Computed values

(101) face of alpha-cristobalite SiO2 carrying 4.9 hydroxyls per square nanometre as single silanols, C atom (in a molecule with no bond to the surface; bonded to 2 O and C) of intact adsorbed acetic acid, coverage 0.61 per nm²
functional: r²SCAN ΔSCF on r²SCAN+rVV10 geometries
remark: its lab check passed, but had no case like this; less sure, as electrons probably drifted into a level that the hole pulls down
C 1s BE (vs. E_vac of the adsorbate-free surface, one-point calibration to experiment): 295.33 eV

bare α-Al2O3(0001), C atom (bonded to 3 H and N; one of 8 alike) of intact adsorbed Zr(NMe2)4, coverage 0.73 per nm²
functional: r²SCAN ΔSCF on r²SCAN+rVV10 geometries
remark: its lab check passed, but had no case like this
C 1s BE (vs. E_vac of the adsorbate-free surface, one-point calibration to experiment): 290.63 eV

bare (110)-oriented molybdenum surface, C atom (in C2H6Al; bonded to 3 H and Al) of reacted AlMe2Cl (split into C2H6Al (on Mo) and Cl (on Mo)), coverage 0.89 per nm²
functional: RPBE ΔSCF on r²SCAN+rVV10 geometries
remark: its lab check passed, but had no case like this; other products may be lower
Fermi-referenced C 1s XPS binding energy calibrated to a single measured peak: 283.35 eV

OH-terminated m-HfO2(-111) (terminal OH: 2.3 nm⁻², bridging OH: 2.3 nm⁻²), C atom (in C4H11HfN2; bonded to 3 H and N; one of 3 alike) of the adsorbed product of the step O-Hf(NMe2)3* → O-Hf(NMe2)(NMeCH2)* + HNMe2 (earlier: Hf(NMe2)4 binds at O-H and loses NMe2 as HNMe2), coverage 0.76 per nm²
functional: r²SCAN ΔSCF on r²SCAN+rVV10 geometries
remark: its lab check passed, but had no case like this; the product may have lower forms
C 1s BE (vs. E_vac of the adsorbate-free surface, one-point calibration to experiment): 290.56 eV